DFT results

Formula & Space group & System & Method & Remark & Result \\
\hline
bixbyite In2O3 & No. 206 & Al_In-Si_In pair, charge +1, on the In site with 6 O at 2.18 Å and the In site with 6 O at 2.13 to 2.23 Å, atom: Si with 4 O at 1.66 to 1.69 Å, part of the defect & r2SCAN ΔSCF & such values missed their lab check; the frozen core may make Si's shifts 10 to 20% too large & Si 2p binding energy minus that of silicon substituting for indium in charge state +1 -0.56 eV; Si 2p BE shift due to initial-state effects, relative to the Si-on-In defect at q = +1 -0.87 eV; final-state screening term in ΔE_B(Si 2p) relative to Si_In(q = +1) 0.31 eV \\
reaction Ir(acac)* + O* → Ir(CH3C(O)CC(CH3)O)* + OH* on Ir(211) & - & acac: acetylacetonate & optB88-vdW//rev-vdW-DF2 & the same calculation in rev-vdW-DF2 missed its lab check & activation energy E_a (reference: reactants adsorbed separately) 1.66 eV \\
initially bare α-MoO3(010), after adsorbing 0.8 HF per nm² & - & 1.29 nm² cell & r2SCAN+rVV10 & the slab may be too thin & number of cleaved back bonds in the supercell 0.0 \\
dipolar dissociation (DD) channel e⁻ + SnF(NH2) → [NH2]⁻ + [SnF]⁺ + e⁻ (gas phase) & - & - & B2GP-PLYP-D3(BJ)//ωB97X-D3(BJ) & not checked against measurements & thermochemical threshold E_th(0 K) 9.91 eV \\
the Σ21 (4-21)[11-2] symmetric tilt grain boundary in CsCl-type RuAl & - & - & DFT-r2SCAN & - & largest cavity radius, center to nearest nucleus 2.30 Å \\
cubic InP & No. 216 & O_P center, charge state +1 & DFT-r2SCAN & - & O displacement from the ideal lattice site 0.00 Å \\
fluorinated monoclinic ZrO2(-111), with 18.0 F per nm² & - & reaction Zr* + 4 F* + HCl(g) → Zr vacancy + ZrF3Cl(g) + HF(g) at a top Zr atom (originally bonded to already come out onto the surface, 6.4 Å from its site, and has 6 F), in a rebuilt form of the surface, 1.33 nm² cell & r2SCAN+rVV10 & this method missed its lab check on which materials etch; the surface has many rebuilt forms, and lower ones may exist; the surface is metastable, as it has a lower form & overall reaction energy per atom removed 2.72 eV \\
hexagonal SiC & No. 186 & interstitial He at the triple Shockley stacking fault (5,3) on (0001), 4H polytype, Zhdanov notation read towards the Si face, charge state 0 & r2SCAN (VASP) & not checked against measurements & E_seg at the lowest-energy site in or beside the fault (negative means bound) -0.004 eV \\
O interstitial at the asymmetric Σ27 (1 -4 1)/(-11 -4 5) grain boundary in fcc Rh (35.4° misorientation) & - & ML-potential energy ranking 46 of 146 (1 = lowest energy), solute loading 1.09 atoms per nm² & r2SCAN + Landauer transport & this method missed its lab check on pure metals' clean boundaries & impurity-induced excess boundary resistance (resistance × area) 0.026 fΩ m²; resistance–area product (RA) 0.471 fΩ m²; mean electron reflection probability for incidence from the (1 -4 1) grain 52.8 %; mean electron reflection probability for incidence from the (-11 -4 5) grain 52.4 %; Landauer–Büttiker conductance per unit area 1.116 ×10¹⁵ S/m² \\
polar orthorhombic (Pca21) Hf0.5Zr0.5O2 with Gd on 3.12% of the cation sites and Ta on 3.12% of the cation sites & - & at zero stress, single quasirandom Hf15Zr15GdTaO64 supercell without domain walls, tensor axes: 1 long axis, 3 along P (P = 0 in fluorite) & DFT (LDA) & not checked against measurements & piezoelectric tensor element e33 -1.66 C/m2; piezoelectric tensor element e31 -1.33 C/m2; piezoelectric tensor element e32 -1.54 C/m2; piezoelectric tensor element e15 -0.18 C/m2; piezoelectric tensor element e24 0.76 C/m2 \\
InGaZnO4 (amorphous, low density, 5.24 g/cm³) & - & Ga atom (bonded to 4 O; 3.50 Å from the defect) at an O vacancy holding one H (charge -1; as H on metal; the missing O was bonded to 2 Ga and 1 Zn; nearest metals Ga at 1.8 Å, Ga at 1.9 Å, Zn at 2.4 Å, Zn at 3.1 Å and Zn at 3.3 Å) & DFT-r2SCAN & not checked against measurements; a learned potential made the glass; metals trap two of the electrons, and in HSE06 such forms are almost never as stable as charge +1; without the cell's charged background, about 0.2 eV higher per unit of positive charge; with the core hole its sign may differ & initial-state Ga 1s core-level shift (CLS) from the mean Ga binding energy in the defect-free film -0.56 eV; initial-state Ga 1s core-level shift (CLS) from the same atom's binding energy in the pristine structure 0.24 eV \\
aqueous conversion of [Cu(H2PO4)(H2O)3] (roughly tetrahedral, singlet, ligand bound by 1 phosphoryl O, protonated at phosphoryl O ×2) to [Cu(H2PO4)(H2O)] (linear, singlet, ligand bound by 1 phosphoryl O, protonated at phosphoryl O ×2) & - & balanced by liquid water; ligand, in any protonation state: phosphate & ωB97M-V/SMD//B3LYP-D4 with no outer waters & not checked against measurements & ΔG° at 25 °C -13.6 kJ mol⁻¹ \\